DFT results

amorphous Ga<sub>2</sub>O<sub>3</sub>, Ga atom (with a share of the trapped electrons; neighbours O at 1.90, 1.94 and 1.96 Å; nearest metal Ga at 2.45 Å; 2.54 Å from the defect) at interstitial H (charge -1; as a hydroxyl; nearest metals Ga at 2.4 Å, Ga at 2.5 Å, Ga at 2.7 Å, Ga at 2.9 Å and Ga at 3.2 Å)
functional: LAK on r²SCAN geometries
remark: such values missed their lab check; a learned potential made the glass; metals trap two of the electrons; includes a lasting rearrangement of the glass
⁷¹Ga QCC (C_Q): -24.9 MHz
quadrupolar asymmetry parameter η<sub>Q</sub>: 0.80

In-Ga-O in the amorphous phase (In:Ga at. ratio 1:5), Ga atom (bonded to 5 O at 1.86 to 2.05 Å), non-defective cell, melt-quench realization 3
functional: r²SCAN
remark: such values missed their lab check; a learned potential made the glass
⁷¹Ga QCC (C_Q): -15.1 MHz
quadrupolar asymmetry parameter η<sub>Q</sub>: 0.73

Ga-Zn-O in the amorphous phase (Ga:Zn at. ratio 1:5), Ga atom (bonded to 4 O; 3.95 Å from the defect) at interstitial H (charge +1; as a hydroxyl; nearest metals Zn at 2.6 Å, Zn at 2.6 Å, Zn at 2.7 Å, Zn at 3.1 Å and Ga at 3.4 Å)
functional: r²SCAN
remark: such values missed their lab check; a learned potential made the glass; includes a lasting rearrangement of the glass; the sign means little, as η is near 1
⁷¹Ga QCC (C_Q): -14.7 MHz
quadrupolar asymmetry parameter η<sub>Q</sub>: 0.97

amorphous phase of In-Ga-Zn-O with 1:1:2 cation stoichiometry, Ga atom (bonded to 4 O; 2.13 Å from the defect) at an O vacancy (charge 0; the missing O was bonded to 2 Ga and 1 Zn; nearest metals Zn at 1.5 Å, Ga at 1.8 Å, Ga at 2.1 Å, Zn at 3.1 Å and Zn at 3.3 Å)
functional: LAK on r²SCAN geometries
remark: such values missed their lab check; a learned potential made the glass; includes a lasting rearrangement of the glass
⁷¹Ga QCC (C_Q): 17.8 MHz

amorphous phase of In-Ga-Zn-O with 1:2:1 cation stoichiometry, Ga atom (bonded to 5 O; 3.88 Å from the defect) at an O vacancy (charge 0; the missing O was bonded to 1 In and 2 Zn; nearest metals Zn at 1.6 Å, In at 1.6 Å, Zn at 1.9 Å, Ga at 3.4 Å and Ga at 3.6 Å)
functional: LAK on r²SCAN geometries
remark: such values missed their lab check; a learned potential made the glass; the sign means little, as η is near 1
⁷¹Ga QCC (C_Q): 9.0 MHz

amorphous phase of In-Ga-Zn-O with 1:4:1 cation stoichiometry, Ga atom (bonded to 5 O at 1.84 to 2.18 Å), non-defective cell, melt-quench realization 3
functional: HSE06 on r²SCAN geometries
remark: such values missed their lab check; a learned potential made the glass
⁷¹Ga QCC (C_Q): 17.1 MHz

amorphous In-Ga-Zn oxide (In:Ga:Zn = 2:3:1), Ga atom (neighbours O at 1.82, 1.89 and 1.91 Å; H at 1.57 Å; nearest metal In at 2.96 Å; 1.57 Å from the defect) at an O vacancy holding one H (charge -1; as H on metal; the missing O was bonded to 2 In, 1 Ga and 1 Zn; nearest metals In at 2.1 Å, Zn at 2.1 Å, Ga at 2.3 Å, In at 2.9 Å and Ga at 3.4 Å)
functional: HSE06 on r²SCAN geometries
remark: such values missed their lab check; a learned potential made the glass; it may ionize in a larger cell; metals trap two of the electrons, and in HSE06 such forms are almost never as stable as charge +1
⁷¹Ga QCC (C_Q): 24.1 MHz
quadrupolar asymmetry parameter η<sub>Q</sub>: 0.62

Ga-Zn-O in the amorphous phase (Ga:Zn at. ratio 5:1), Ga atom (bonded to 4 O at 1.81 to 1.87 Å) (the 2nd highest in coupling of 3 such), non-defective cell, melt-quench realization 5
functional: r²SCAN
remark: such values missed their lab check; a learned potential made the glass; the sign means little, as η is near 1
⁷¹Ga QCC (C_Q): -7.0 MHz
quadrupolar asymmetry parameter η<sub>Q</sub>: 0.90

amorphous phase of In-Ga-Zn-O with 1:3:2 cation stoichiometry, Ga atom (bonded to 5 O at 1.86 to 2.00 Å), non-defective cell, melt-quench realization 6
functional: r²SCAN
remark: such values missed their lab check; a learned potential made the glass
⁷¹Ga QCC (C_Q): -12.6 MHz
quadrupolar asymmetry parameter η<sub>Q</sub>: 0.29

amorphous phase of In-Ga-Zn-O with 3:2:1 cation stoichiometry, Ga atom (bonded to 5 O; 3.55 Å from the defect) at interstitial H (charge -1; as H on metal; nearest metals Zn at 1.7 Å, Zn at 1.8 Å, Ga at 3.1 Å, Zn at 3.1 Å and Ga at 3.2 Å)
functional: r²SCAN
remark: such values missed their lab check; a learned potential made the glass; usually not the lowest form at this charge
⁷¹Ga QCC (C_Q): -6.2 MHz
quadrupolar asymmetry parameter η<sub>Q</sub>: 0.76

In-Ga-O in the amorphous phase (In:Ga at. ratio 1:2), Ga atom (bonded to 5 O; 3.91 Å from the defect) at an O vacancy (charge 0; the missing O was bonded to 1 In and 2 Ga; nearest metals In at 1.6 Å, Ga at 1.7 Å, Ga at 2.4 Å, Ga at 3.2 Å and Ga at 3.7 Å)
functional: LAK on r²SCAN geometries
remark: such values missed their lab check; a learned potential made the glass
⁷¹Ga QCC (C_Q): 17.1 MHz

Ga-Zn-O in the amorphous phase (Ga:Zn at. ratio 2:1), Ga atom (bonded to 5 O; 2.51 Å from the defect) at an O vacancy holding one H (charge +1; as H on metal; the missing O was bonded to 3 Ga; nearest metals Ga at 1.6 Å, Ga at 2.7 Å, Ga at 3.2 Å, Ga at 3.4 Å and Zn at 3.4 Å)
functional: HSE06 on r²SCAN geometries
remark: such values missed their lab check; a learned potential made the glass
⁷¹Ga QCC (C_Q): 24.9 MHz